First-principles data

Task: estimate the PBEsol result for a (100)-oriented TiIr2 surface in Cmmm, orthorhombic (5.8 Å slab).
Answer: density of states within about 0.2 eV of the Fermi level 1.034 states/eV per atom